Calculated properties

Compound; Space group; Theory; Result
K2Au2SnS4; P-1; r2SCAN+SOC; σ/τ (undoped, 900 K) 2.1e-05 ×10¹⁸ per Ω m s
Nb2S9; P-1; HSE06+SOC; σ/τ (undoped, 900 K) 2e-05 ×10¹⁸ per Ω m s
La2GaN3; C2/c; r2SCAN+SOC; σ/τ (undoped, 900 K) 2.4e-05 ×10¹⁸ per Ω m s
SrB2C2; I4/mcm; HSE06+SOC; "σ/τ (undoped, 600 K) 0.0027 ×10¹⁸ per Ω m s; σ/τ (undoped, 900 K) 0.078 ×10¹⁸ per Ω m s"
Ba5SrTe6; C2/m; HSE06+SOC; σ/τ (undoped, 900 K) 3.1e-05 ×10¹⁸ per Ω m s
ZnSnO2; C2/m; r2SCAN+SOC; "σ/τ (undoped, best-conducting axis, 900 K) 0.00012 ×10¹⁸ per Ω m s; second-largest principal value of intrinsic σ/τ at 900 K 0.00011 ×10¹⁸ per Ω m s; σ_3/τ (undoped, 900 K) 5.7e-05 ×10¹⁸ per Ω m s"
calcium digermanide; P-3m1; HSE06+SOC; "intrinsic electrical conductivity in the c direction divided by the relaxation time at room temperature 70 ×10¹⁸ per Ω m s; intrinsic electrical conductivity in the c direction divided by the relaxation time at 600 K 64 ×10¹⁸ per Ω m s; intrinsic electrical conductivity in the c direction divided by the relaxation time at 900 K 60 ×10¹⁸ per Ω m s"
alpha-lanthanum disulfide; P21/c; HSE06+SOC; σ/τ (undoped, 600 K) 1.7e-05 ×10¹⁸ per Ω m s